Simulation summary

At the DFT (r2SCAN) level, orthorhombic YMn3Ni2 in Cmmm shows a modulus of rigidity (G) of 54.9 GPa, an elastic modulus (E) of 139 GPa, a Poisson's ratio of 0.26, a crystal density of 6.56 g/cm³, a bulk modulus of 95.9 GPa and an elastic anisotropy (universal index) of 0.21.
According to DFT (r2SCAN), hexagonal Ti2AlO in P63/mmc has a modulus of rigidity (G) of 108 GPa, an elastic modulus (E) of 268 GPa, a Poisson's ratio of 0.23, a crystal density of 4.50 g/cm³, a bulk modulus of 168 GPa and an elastic anisotropy (universal index) of 0.07.
In the lab, CaB3O5(OH) (fabianite, P21/c) shows a density of 2.788 g/cm³ (X-ray density, X-ray diffraction). According to DFT (r2SCAN), orthorhombic CaB3O5(OH) in Pna21 has a modulus of rigidity (G) of 54.3 GPa, an elastic modulus (E) of 139 GPa, a Poisson's ratio of 0.28, a crystal density of 2.74 g/cm³, a bulk modulus of 105 GPa and an elastic anisotropy (universal index) of 0.13.
According to DFT (r2SCAN), monoclinic LaHo3S6 in P21/m has a modulus of rigidity (G) of 37.0 GPa, an elastic modulus (E) of 95.9 GPa, a Poisson's ratio of 0.29, a crystal density of 5.78 g/cm³, a bulk modulus of 77.2 GPa and an elastic anisotropy (universal index) of 0.22.
According to DFT (r2SCAN), tetragonal Ca2MnPt3Ge4 in P-4m2 has a modulus of rigidity (G) of 31.1 GPa, an elastic modulus (E) of 84.9 GPa, a Poisson's ratio of 0.37, a crystal density of 8.93 g/cm³, a bulk modulus of 104 GPa and an elastic anisotropy (universal index) of 0.53.
According to DFT (r2SCAN), Ti6WIr5 in Cmmm has a modulus of rigidity (G) of 87.9 GPa, an elastic modulus (E) of 235 GPa, a Poisson's ratio of 0.34, a crystal density of 13.3 g/cm³, a bulk modulus of 238 GPa and an elastic anisotropy (universal index) of 0.24.
According to r2SCAN+rVV10, triclinic La6CrGe2Se14 in P1 has a modulus of rigidity (G) of 28.7 GPa, an elastic modulus (E) of 73.8 GPa, a Poisson's ratio of 0.28, a crystal density of 5.84 g/cm³, a bulk modulus of 56.9 GPa and an elastic anisotropy (universal index) of 0.11.
At the DFT (r2SCAN) level, monoclinic SrZnIn in C2/m shows a modulus of rigidity (G) of 26.5 GPa, an elastic modulus (E) of 65.4 GPa, a Poisson's ratio of 0.23, a crystal density of 5.58 g/cm³, a bulk modulus of 40.7 GPa and an elastic anisotropy (universal index) of 0.47.
At the DFT (r2SCAN) level, V2CrGa in Ama2 shows a modulus of rigidity (G) of 84.2 GPa, an elastic modulus (E) of 203 GPa, a Poisson's ratio of 0.21, a crystal density of 6.67 g/cm³, a bulk modulus of 116 GPa and an elastic anisotropy (universal index) of 0.07.
According to r2SCAN+rVV10, triclinic C32H28F6N8O4Zn in P-1 has a modulus of rigidity (G) of 6.2 GPa, an elastic modulus (E) of 16.3 GPa, a Poisson's ratio of 0.32, a crystal density of 1.67 g/cm³, a bulk modulus of 13.4 GPa and an elastic anisotropy (universal index) of 2.7.
According to DFT (r2SCAN), rhombohedral Ca3Au4Sn in R-3m has a modulus of rigidity (G) of 16.3 GPa, an elastic modulus (E) of 45.0 GPa, a Poisson's ratio of 0.38, a crystal density of 9.44 g/cm³, a bulk modulus of 61.6 GPa and an elastic anisotropy (universal index) of 0.55.
At the DFT (r2SCAN) level, Ag2Al2TeS3 in C2 shows a modulus of rigidity (G) of 18.7 GPa, an elastic modulus (E) of 50.9 GPa, a Poisson's ratio of 0.36, a crystal density of 4.39 g/cm³, a bulk modulus of 59.6 GPa and an elastic anisotropy (universal index) of 0.79.